Simulation summary

At the DD-PBE0 on HSE06 geometries level, substitutional Ni in diamond (carbon) (charge -1, spin 3/2, about Td symmetry, nucleus: C with 4 C at 1.54 to 1.55 Å, 2.95 Å from the atom with the most spin, mean of 12 alike) shows an isotropic ¹³C hyperfine coupling a of 2.25 MHz, an axial ¹³C hyperfine coupling b (A∥ = a + 2b) of 0.44 MHz and a net spin on the atom (in its Voronoi cell) of 0.010 electrons.

According to r2SCAN, the B-Sc pair (B(Mg)–Sc(Mg)) in periclase (magnesia) (charge 0, atom: Sc with 6 O at 2.02 to 2.48 Å, part of the defect) has a Bader charge of Sc (ground state) of 1.90 e.

At the HSE06 (relaxed in HSE06) level, an O vacancy in amorphous In-Sn oxide (In:Sn = 1:1) (mean over sites) (remark: a learned potential made the glass; probably too shallow; leaves out levels buried in the valence band, so may be too shallow; some of its traps are shallow in r2SCAN, and may ionise in a larger cell) shows a filled Kohn-Sham defect level relative to the conduction band minimum (charge 0) of -1.10 eV.

According to r2SCAN, substitutional Ag on the Ta site in Ta₅N₆ [P6₃/mcm] (lowest-energy inequivalent site) has a Bader charge of Ag of 0.61 e, a magnetic moment of Ag of 0 μB, a relaxation volume of 4.8 Å³, a shortest Ag-N distance of 2.27 Å and a shortest Ag-Ta distance of 2.84 Å.

At the RPBE//rev-vdW-DF2 level, the reaction Ir(EtCp)(chd)* → Ir(chd)* + (EtCp)* on Ir(111) precovered with 5.6 NH per nm² (1.61 nm² cell, chd: 1,3-cyclohexadiene) (remark: counts from the reactant's rearranged layer; the top may be too high, as its layer is in a higher form than the reactant's; the search may have missed a lower arrangement of the layer; the path may rise further; only an estimate, as no saddle converged) shows an energy of the transition state relative to the gas-phase reactant of 2.49 eV.

At the r2SCAN ΔSCF on HSE06 geometries level, an O atom (bonded to 4 Hf at 2.08 to 2.22 Å; 2.6 Å from the defect's centre; 2.4 Å into the monoclinic HfO2 from the interface) at an O vacancy (charge -2; 3.4 Å into the monoclinic HfO2 from the interface) in a stack of monoclinic HfO2(001) on amorphous SiO2 (remark: atoms' shifts narrowly missed their lab check; one small model of the interface) shows a core-level O 1s binding-energy shift (relative to the mean line inside the monoclinic HfO2 without the defect) of -0.05 eV.

At the r2SCAN level, an O atom (bonded to 2 In and 2 Ga; 2.75 Å from the defect) at an O vacancy (charge 0; the missing O was bonded to 1 In and 2 Ga; nearest metals Ga at 1.5 Å, Ga at 1.8 Å, In at 2.9 Å, In at 2.9 Å and Zn at 3.2 Å) in amorphous In-Ga-Zn oxide (In:Ga:Zn = 1:2:1) (remark: such values missed their lab check; a learned potential made the glass) shows a quadrupole coupling C_Q of ¹⁷O of -2.56 MHz and a field-gradient asymmetry η of 0.80.

According to r2SCAN, an In atom (bonded to 5 O; to 6 O without the defect; 2.32 Å from the defect) at an O vacancy (charge +2; the missing O was bonded to 1 In and 3 Zn; nearest metals Zn at 1.9 Å, Zn at 2.3 Å, In at 2.3 Å, Zn at 2.6 Å and Zn at 2.9 Å) in amorphous In-Zn-O with In:Zn = 1:2 (remark: not checked against measurements; a learned potential made the glass; without the cell's charged background, about 0.2 eV higher per unit of positive charge; with the core hole its sign may differ) has an initial-state In 1s binding-energy shift (relative to its element's mean in the defect-free film) of 0.25 eV and an initial-state In 1s binding-energy shift (relative to the same atom without the defect) of 0.05 eV.

At the r2SCAN+rVV10 level, the etch step (*Si)2(*SiF)SiF + Cl2(g) → (*Si)2SiClF + *SiClF (Cl2 breaking the Si-Si dimer bond) on Si(100)-(2×1), with one F on each dimer atom (1.18 nm² cell) (remark: not checked against measurements) shows an adsorption energy before reaction (negative if bound) of -0.23 eV.

According to r2SCAN+rVV10, initially bare Mo(211), after adsorbing 8.3 Br per nm² (0.97 nm² cell) (remark: from a provisional projection; r2SCAN+rVV10's magnetism here may be an artefact) has a mean Br-Mo ICOHP (added Br bonded to 3 Mo) of -1.83 eV and a mean Br-Mo bond order ICOBI (added Br bonded to 3 Mo) of 0.29.

At the HSE06 level, substitutional Ta on the Si site in 4H-carborundum [P6₃mc] (4H polytype, charge 0, spin 1/2, on the quasi-cubic site of Si, about C1 symmetry, nucleus: C with 3 Si at 1.85 to 1.86 Å and 1 Ta at 2.08 Å, 2.08 Å from the atom with the most spin) (remark: not fully relaxed) shows a principal ¹³C hyperfine value (smallest in size) of -5.05 MHz, a principal ¹³C hyperfine value (middle in size) of -11.4 MHz, a principal ¹³C hyperfine value (largest in size) of -12.6 MHz and a core-polarization part of the isotropic ¹³C hyperfine coupling of -0.02 MHz.

At the HISS level, Se on O's site in monoclinic ZrO2 [P21/c] (on the O site with 3 Zr neighbours at a mean 2.09 Å, net spin 1 μB at charge +3 and 0 μB at charge +2) (remark: it has rearranged away from the named sites; one charge is never the lowest (negative U); such barriers missed their lab check, and real ones can be far lower) shows a Marcus capture barrier (electron capture at charge +3) of 2.40 eV.

At the LDA on r2SCAN+rVV10 geometries level, a shorted capacitor of polar (Pca21) Hf0.5Zr0.5O2 (001) between RuAl(110) electrodes (8 cation planes thick, ordered alloy, CsCl-type RuAl strained to fit the film, abrupt single-domain model, polarization counted from cubic fluorite, with 1/2 O removed and 1/2 F added for each outermost cation at its top interface, polarized toward the top interface) (remark: not checked against measurements; includes any change in the interface's reconstruction) shows an energy change from the stoichiometric interface (relative to O2 and F2 at 0 K, uncorrected) of 0.00 eV per O replaced.

According to r2SCAN+rVV10, AsH3 adsorbed on fluorinated wurtzite ZnO(10-10), with 11.9 F per nm² (coverage 0.75 per nm², intact) (remark: not checked against measurements; the surface is metastable, as it has a lower form) has an adsorption energy (negative if bound) of -0.57 eV.

At the HSE06 on r2SCAN geometries level, Y-substituted β-Ga₂O₃ (C2/m, Y on Ga sites, Y/(Y+Ga) = 8.33 at.%, 3.2×10²¹ cm⁻³) (uncharged dopants in a regular array, each next to 6 oxygen atoms, r2SCAN lattice as before doping, SOC ignored) (remark: not checked against measurements) shows a band velocity relative to the undoped band's (corrected for the array's band folding, conduction band, at the level that one electron per dopant would reach) of 0.99, a spectral weight kept by the unfolded band (conduction band, at the level that one electron per dopant would reach) of 87 %, a share of the band on Y (conduction band, at the level that one electron per dopant would reach) of 2.3 % and a share of the band on the replaced atom before doping (conduction band, at the level that one electron per dopant would reach) of 4.1 %.

At the rev-vdW-DF2 level, the band of the antisymmetric deformation of CH3 bonded to C (4 modes per cell) at the reacting site after the step ZnEt* → Zn* + Et* (earlier: ZnEt2 dissociates at its bond to Et) on clean (0001) surface of ruthenium (cell area 1.0 nm²) (remark: such values missed their lab check in r2SCAN+rVV10; the product may have lower forms) shows a harmonic wavenumber (intensity-weighted mean) of 1422 cm-1.

At the binary-encounter-Bethe (BEB) theory on G0W0 levels//ωB97X-D3(BJ) level, gaseous Ru(C6H6) (name: (benzene)ruthenium) (remark: not checked against measurements) shows an electron-impact ionization rate coefficient (Maxwellian electrons, kT = 2 eV) of 3e-15 m³/s, an electron-impact ionization rate coefficient (Maxwellian electrons, kT = 3 eV) of 1.4e-14 m³/s, an electron-impact ionization rate coefficient (Maxwellian electrons, kT = 5 eV) of 5.6e-14 m³/s and an electron-impact ionization rate coefficient (Maxwellian electrons, kT = 10 eV) of 2.1e-13 m³/s.

At the r2SCAN ΔSCF level, an O atom (neighbours Ga at 1.83 Å (which has 4 O), In at 2.08 Å (6 O), In at 2.14 Å (5 O), In at 2.34 Å (6 O); 2.61 Å from the defect) at interstitial H (charge -1; as H on metal; nearest metals In at 2.0 Å, In at 2.0 Å, Zn at 2.6 Å, Zn at 3.0 Å and Ga at 3.2 Å) in a-InGaZnO (In:Ga:Zn = 5:1:3) (remark: not checked against measurements; a learned potential made the glass; usually not the lowest form at this charge; without the cell's charged background, about 0.2 eV higher per unit of positive charge) shows a core-level O 1s binding-energy shift (relative to its element's mean in the defect-free film) of 0.13 eV.

According to HISS, N_Si + H near the HfO₂/Si(001) interface (interface 2 (lower Si(001) face in contact with HfO₂), 8.2 Å into the Si) (remark: one site in one model; one charge is only metastable; the passivant doesn't stay bonded at the defect; the same calculation in HSE06 missed its lab check) has a transition level above valence band of Si (+1/0) of -0.10 eV.

According to r2SCAN, an In atom (bonded to 5 O; 3.11 Å from the defect) at an O vacancy holding one H (charge +1; as H on metal; the missing O was bonded to 2 Ga and 1 Zn; nearest metals Ga at 1.7 Å, Zn at 2.1 Å, Ga at 2.8 Å, Zn at 2.9 Å and In at 3.4 Å) in amorphous In-Ga-Zn oxide (In:Ga:Zn = 2:1:2) (remark: not checked against measurements; a learned potential made the glass; includes a lasting rearrangement of the glass; without the cell's charged background, about 0.2 eV higher per unit of positive charge; with the core hole its sign may differ) has an initial-state In 1s binding-energy shift (relative to its element's mean in the defect-free film) of 0.20 eV and an initial-state In 1s binding-energy shift (relative to the same atom without the defect) of -0.04 eV.

According to r2SCAN+rVV10 on rev-vdW-DF2 geometries, an ordered monolayer of the amine C4H11N (R-NH2 → RNH2*, R = butyl) on bare hex-La₂O₃(0001) (2.99 molecules per square nanometre, with 2 in the computational cell) (remark: this kind of calculation missed its lab check; such changes were mostly too negative) has a change in work function on coating (the step in the vacuum level, with no band bending) of -1.15 eV.

At the r2SCAN+rVV10 level, a gain peak (mostly the O-H stretch of hydrogen-bonded OH bonded to two Al) in the infrared difference spectrum (after less before, reacting groups only, field normal to the surface, 20 cm-1 line width) of the step O-SiMe3* + TiCl4 → O-TiCl3* + SiMe3Cl (earlier: SiMe3(NMe2) binds at O-H and loses NMe2 as HNMe2) on hydroxyl-covered (0001) face of alpha-Al₂O₃ with 15.3 bridged OH groups/nm² (cell area 1.4 nm²) (remark: not checked against measurements; the product may have lower forms) shows an infrared intensity gained (per cell, as that of one line of the same height) of 78 km/mol.

According to CCSD(T) with measured sublimation enthalpies and rev-vdW-DF2's formation energy of the solid, the reaction NiCp(NO)(g) + 12/5 SiH2Cl2(g) → NiSi(s) + 4/5 CpH(g) + 7/5 SiCl2(g) + CO(g) + 2 HCl(g) + NH3(g) has a reaction enthalpy at 298 K of 0.39 eV.

According to r2SCAN, a Ga atom (with a share of the trapped electrons; neighbours O at 1.89, 1.90 and 1.91 Å; nearest metal In at 2.66 Å; 1.63 Å from the defect) at an O vacancy holding one H (charge -1; as H on metal; the missing O was bonded to 1 In, 1 Ga and 2 Zn; nearest metals In at 1.6 Å, Ga at 1.6 Å, Zn at 2.5 Å, Ga at 2.9 Å and Zn at 2.9 Å) in a-InGaZnO (In:Ga:Zn = 1:1:2) (remark: such values missed their lab check; a learned potential made the glass; metals trap two of the electrons, and in HSE06 such forms are almost never as stable as charge +1) has a quadrupole coupling C_Q of ⁷¹Ga of -14.0 MHz and a field-gradient asymmetry η of 0.70.

According to r2SCAN, an O atom (bonded to 1 In and 2 Ga; 3.08 Å from the defect) at an O vacancy (charge +2; the missing O was bonded to 3 Ga; nearest metals Ga at 2.3 Å, Ga at 2.3 Å, Ga at 2.9 Å, Zn at 3.0 Å and Ga at 3.0 Å) in a-InGaZnO (In:Ga:Zn = 1:4:1) (remark: such values missed their lab check; a learned potential made the glass; includes a lasting rearrangement of the glass) has a quadrupole coupling C_Q of ¹⁷O of 5.83 MHz and a field-gradient asymmetry η of 0.24.

At the optB88-vdW//rev-vdW-DF2 level, the reaction AlH3(N(CH3)3)* → AlH3* + N(CH3)3* on Al/Co-terminated CoAl(110) precovered with 17.6 Co per nm² (0.91 nm² cell) (remark: the same calculation in rev-vdW-DF2 missed its lab check on clean surfaces' barriers; an adsorbed state may be short-lived; it may split as it lands; the barrier may be far too high, as the path may not begin at the reactant's lowest pose; the path may rise further; only an estimate, as no saddle converged; further bonds break past the saddle) shows an activation barrier from the adsorbed reactant of 3.28 eV.

According to HSE06 on r2SCAN+rVV10 geometries, GaN (wurtzite), Zn content 8.33% and Ge content 8.33% of cation sites (fully relaxed, one Ga₄₀Zn₄Ge₄N₄₈ SQS, lowest unconstrained polarization switching pathway found for 48 f.u.) has a calculated band gap (at the transition state) of 2.65 eV.

According to r2SCAN on r2SCAN+rVV10 geometries, 2H-MoTe₂ (P63/mmc) doped on the Mo site to V/(V + Mo) = 12.5% (1.6×10²¹ cm⁻³) (layered crystal in bulk form, neutral dopant superlattice, r2SCAN+rVV10 cell parameters of the undoped host, SOC excluded) (remark: the same calculation in HSE06 missed its lab check; the band is ill-defined at some k-points; the mass is rough, as the band is strongly mixed; the sampled k-points may miss some valleys) has an optical effective mass of the holes of 1.63 m_e and a unscreened plasma energy of 1.17 eV.

According to r2SCAN with half a core hole, an O atom (neighbours Ga at 1.81 Å (which has 4 O), Zn at 1.99 Å (4 O), Zn at 2.00 Å (4 O), Zn at 2.20 Å (5 O)) in amorphous Ga-Zn oxide (Ga:Zn = 1:5) (defect-free, quenched sample 1, 1 eV broadening, energy scale calibrated to ZnO's measured peak) (remark: such values missed their lab check; a learned potential made the glass) has an onset of the O K-edge absorption (where the cross-section reaches 0.25 Mb) of 532.47 eV, a centroid of the O K-edge absorption (over 528 to 548 eV) of 539.02 eV, a peak energy of the O K-edge absorption (1st of 2 peaks) of 537.3 eV and a peak energy of the O K-edge absorption (2nd of 2 peaks) of 542.9 eV.

At the transition-state theory with Eckart tunneling on r2SCAN-D4//ωB97X-D3(BJ) level, NbBr₅ + SiH₂Cl₂ → NbHBr₄ + SiHBrCl₂ (gas-phase ligand exchange) (remark: not checked against measurements) shows a log10 of the rate constant in cm³ molecule⁻¹ s⁻¹ (100 °C, high-pressure limit) of -24.6, a log10 of the rate constant in cm³ molecule⁻¹ s⁻¹ (200 °C, high-pressure limit) of -22.7, a log10 of the rate constant in cm³ molecule⁻¹ s⁻¹ (300 °C, high-pressure limit) of -21.4 and a log10 of the rate constant in cm³ molecule⁻¹ s⁻¹ (400 °C, high-pressure limit) of -20.5.

According to r2SCAN+rVV10 + spin-orbit coupling, vacancy–substitutional complex V_Se–Y_Mo in a freestanding 2H-MoSe₂ sheet (remark: such values missed their lab check) has a transition level above valence band (-1/-2) of 1.55 eV, a transition level below conduction band (-1/-2) of -0.09 eV and a transition level relative to the vacuum level (-1/-2) of -3.93 eV.

At the HSE06 on r2SCAN geometries level, an additional rhodium atom in the amorphous Al₂SiO₅ matrix (total charge -1, EF halfway between the band edges, sample mean over cells with the metal at each cell's lowest-energy site) (remark: not checked against measurements; a learned potential made the glass) shows a solution energy (against a free Rh atom) of -0.81 eV.